formula, case, functional, zero-point vibrational energy [eV]
gaseous Si(vinyl)3⁺, "singlet, cation of: trivinylsilicon", ωB97X-D3(BJ), 3.544